1. gas-phase reaction SnMe2(NMe2)2 → SnMe2(NMe2) + NMe2: PBE0-D3(BJ) (remark: not checked against measurements) ΔH_diss(298 K) of the bond 234.7 kJ/mol, entropy change of the reaction at 298 K and 1 bar 190 J/(mol K)
2. gas-phase reaction MoO2Cl2(thf) → MoO2Cl2 + THF, thf: tetrahydrofuran: CCSD(T)//PBE0-D3(BJ) ΔH_diss(298 K) of the bond 59.5 kJ/mol